First-principles data

With r2SCAN, we obtain for Ni at the Σ5 (001) twist boundary in body-centred cubic Mo (preferred segregation site, areal solute density 1/0.99 nm⁻²) a nearest Mo neighbor distance of the Ni solute of 2.50 Å, an atoms-in-molecules (AIM) charge of the Ni solute atom of -0.64 e and an atomic volume of the Ni solute (Voronoi) of 14.6 Å³.